Formula  Symmetry  Case  Functional  Remark  Result
wurtzite GaN  P6_3mc, #186  Ge–Mn defect pair (Ge(Ga)–Mn(Ga)), μ_tot(q = +2) = 3 μB, μ_tot(q = +1) = 4 μB  HSE  the pair isn't bound at some charges; such values missed their lab check  structural relaxation energy of the q = +2 state from the atomic positions of the q = +1 state 0.60 eV; Huang-Rhys parameter for charge state +2, from the relaxed geometry of charge state +1 11; effective vibrational quantum ħΩ at charge +2 along the generalized coordinate Q between charge states +2 and +1 47 meV; structural relaxation energy of the q = +1 state from the atomic positions of the q = +2 state 0.72 eV; Huang-Rhys parameter for charge state +1, from the relaxed geometry of charge state +2 13; effective vibrational quantum ħΩ at charge +1 along the generalized coordinate Q between charge states +2 and +1 49 meV
gaseous [AlMe2(OiPr)]2  -  name: isopropoxodimethylaluminium dimer  G0W0@ωB97X-D3(BJ)//ωB97X-D3(BJ)  not checked against measurements  binding energy of the occupied level numbered 14 from the HOMO, degenerate sets counted once 14.5 eV; binding energy of the occupied level numbered 15 from the HOMO, degenerate sets counted once 15.6 eV; binding energy of the occupied level numbered 16 from the HOMO, degenerate sets counted once 16.1 eV; binding energy of the occupied level numbered 17 from the HOMO, degenerate sets counted once 16.8 eV; binding energy of the occupied level numbered 18 from the HOMO, degenerate sets counted once 17.6 eV; binding energy of the occupied level numbered 19 from the HOMO, degenerate sets counted once 19.7 eV